{"formula": "monoclinic Cd2O(SO4)", "sg": "C2/m", "case": "element: O", "xc": "r2SCAN, initial state alone", "mean O 1s core-electron binding energy (CEBE) neglecting final-state effects [eV]": 527.23, "site-to-site spread (max − min) of O 1s binding energies in the initial-state approximation [eV]": 0.85}